Calculated properties

orthorhombic LaPd7Cu5 (space group Imm2)
functional: DFT-r2SCAN
La-5d N(EF) per eV per La atom: 0.30
La-4f N(EF) per eV per La atom: 0.023
Pd-4d N(EF) per eV per Pd atom: 0.21
Cu-3d N(EF) per eV per Cu atom: 0.087

PuAuBi2 (space group P4/nmm)
functional: r2SCAN+rVV10
Pu-6d N(EF) per eV per Pu atom: 0.21
Pu-5f N(EF) per eV per Pu atom: 1.56
Au-5d N(EF) per eV per Au atom: 0.051
Bi-6s N(EF) per eV per Bi atom: 0.018
Bi-6p N(EF) per eV per Bi atom: 0.29